Computed values

We ran PBEsol on PtCdS2 (P4/mmm) and found that its mean atomic volume is 17.3 Å^3/atom.

We ran LAK on Co3Fe (Pm-3m) and found that its mean atomic volume is 11.8 Å^3/atom.

We ran MACE-MPA-0 (machine-learned potential) on ordered Zr0.25Ti0.75Si0.75Ge0.25 (Pm) and found that its mean atomic volume is 15.9 Å^3/atom.

We ran PBEsol on In2NSb (P4/mmm) and found that its mean atomic volume is 21.2 Å^3/atom.